| compound | symmetry | system | method | remark | E_form [eV] |
|---|---|---|---|---|---|
| matlockite-type BaFCl | No. 129 | neutral V(F), supercell size: 24 atoms, reference: pure elements | DFT-LDA | doubtful: it includes the strain energy of another functional's geometry | 7.26 |
| ordered Cd0.5Zn0.5S0.8Se0.2 | No. 8 | neutral V(Zn) (site 2 of 5), supercell size: 40 atoms, reference: pure elements | GGA-PBEsol | doubtful | 4.00 |
| Hf3S3Se2Te | - | neutral S(Se) (site 1 of 2) in a sheet, supercell size: 27 atoms, reference: pure elements | HSE | - | -0.32 |
| ordered Mg0.125Cd0.5Zn0.375S | No. 8 | neutral Zn(Cd) (site 3 of 4), supercell size: 32 atoms, reference: pure elements | GGA-PBEsol | - | -0.39 |
| Zr4Co7Ge3Si3 | R3m | neutral Co vacancy (12-fold site), 34-atom cell, from the pure elements | GGA-PBEsol | - | 2.11 |
| AuSnSb | P3m1 | neutral Sb interstitial, 27-atom cell, from the pure elements | AM05 | doubtful: it includes the strain energy of another functional's geometry | 0.28 |
| ordered In0.75Ga0.25As | No. 25 | neutral V(Ga), supercell size: 32 atoms, reference: pure elements | r2SCAN+D3(BJ)-ATM | - | 3.86 |
| TaRu6Al5 | No. 65 | neutral V(Ru) (next to 6 Al, 6 Ru and 2 Ta), supercell size: 36 atoms, reference: pure elements | GGA-PBEsol | - | 2.01 |
| HfNi4Al3 | No. 123 | neutral Al(Hf), supercell size: 32 atoms, reference: pure elements | r2SCAN+SOC | - | -0.10 |
| Hf6RuGa2 | No. 189 | neutral Hf(Ga), supercell size: 27 atoms, reference: pure elements | HSE | doubtful: it includes the strain energy of another functional's geometry | 1.74 |
| AuCu | No. 51 | neutral V(Au), 32-atom supercell, Cu-rich conditions | GGA-PBEsol | - | 1.23 |
| Cu14ZnGe | No. 38 | neutral V(Cu) (site 1 of 7), supercell size: 48 atoms, reference: pure elements | PET-OMat-S (machine-learned potential) | - | 1.20 |
| LaCu7O12 | No. 204 | neutral La(Cu) (6-fold site), supercell size: 40 atoms, reference: pure elements | HSE | doubtful: it includes the strain energy of another functional's geometry | -6.22 |
| In2B2PAs3 | No. 8 | neutral As(B) (site 1 of 2), supercell size: 32 atoms, reference: pure elements | vdW-DF-cx | doubtful: it includes the strain energy of another functional's geometry | 0.43 |
| Hf2V3Rh | No. 166 | neutral Rh(Hf), supercell size: 24 atoms, reference: pure elements | r²SCAN | - | 0.92 |
| Pd4Ni2Ge2Si | No. 38 | neutral V(Si), supercell size: 36 atoms, reference: pure elements | PET-OMat-S (machine-learned potential) | - | 2.97 |
| TiAgAl2 | No. 123 | neutral V(Ti), supercell size: 32 atoms, reference: pure elements | SCAN+rVV10 | doubtful: it includes the strain energy of another functional's geometry | 2.11 |
| Zr6C5 | C2/m | neutral B interstitial, 33-atom cell, C-rich | HSE | doubtful: it includes the strain energy of another functional's geometry | 0.10 |
| Ge6STe5 | No. 6 | neutral V(Ge) (site 3 of 6), supercell size: 24 atoms, reference: pure elements | HSE | doubtful: it includes the strain energy of another functional's geometry | 1.09 |
| ordered PdTe1.25S0.75 | No. 156 | neutral Te(S) (site 3 of 3), supercell size: 36 atoms, reference: pure elements | r²SCAN | doubtful: it includes the strain energy of another functional's geometry | -0.39 |
| Mg4Bi3 | No. 220 | neutral Bi(Mg), 28-atom supercell, Bi-rich conditions | r2SCAN+SOC | - | 0.70 |
| Ru5Rh7 | No. 10 | neutral He(i), 24-atom supercell, Ru-rich conditions | GGA-PBEsol | - | 5.18 |
| HfTi4N | No. 2 | neutral Hf(Ti) (14-fold site), supercell size: 36 atoms, reference: pure elements | r²SCAN | - | 0.28 |
| Sc5Ga2Si | No. 69 | neutral Ga(Sc) (14-fold site), supercell size: 32 atoms, reference: pure elements | r2SCAN+SOC | doubtful: it includes the strain energy of another functional's geometry | 0.17 |